Simulation summary

Within HSE06 hybrid DFT, GaAl11O17 (space group P63/mmc, hexagonal) is found to have a computed min. direct gap of 5.65 eV.
Within r2SCANh, MgInGaSnN4 (space group Pc, monoclinic) is found to have a computed min. direct gap of 1.95 eV, a computed SOC-corrected band gap of 1.95 eV, a ρ of 5.90 g cm⁻³ and an energy relative to competing phases of 11 meV/atom.
The (11-20) surface of MgCdTeSe (space group R3m) was studied in r2SCAN+rVV10, where its E_surf equals 0.43 J/m2.
Within r2SCAN meta-GGA, Tl2AlTi(AsO4)3 (space group P213, cubic) is found to have a net magnetization of 0.00 μB per atom.
Within r2SCAN+rVV10, ordered CsHg0.75Zn0.25GaTe3 (space group C2/c, monoclinic) is found to have a volume per atom of 37.2 A^3/atom.
WBO3 (space group P63/m, hexagonal) was studied in r2SCAN+U, where its Λ50 (r2SCAN+U phonon BTE, 300 K) equals 52.0 nm and its four-phonon scattering fraction for heat-carrying modes at room temperature from the Boltzmann transport equation with r2SCAN+U equals 14.0 %.
MgMnO2 (space group R-3m, rhombohedral) was studied in r2SCAN+U, where its volume per atom equals 10.1 A^3/atom.
Sc7O8 (space group Fm-3m, cubic) (spin-orbit: if heavy) was studied in linear response in r2SCAN, where its total EPC strength equals 0.56.
Within r2SCAN meta-GGA, the PrB2C2 (112) surface (space group P4/mbm, tetragonal) is found to have a WF of 2.38 eV.
Within r2SCAN meta-GGA, Cs3Bi2V3O12 (space group Cc, monoclinic) is found to have a computed min. direct gap of 3.43 eV.
Within r2SCAN meta-GGA, silicon ditelluride (space group P21/c, monoclinic) is found to have a net magnetization of 0.00 μB per atom.
Na2Ba4Sn7Sb2O24 (space group P-1, triclinic) was studied in r2SCAN meta-GGA, where its net magnetization equals 0.00 μB per atom.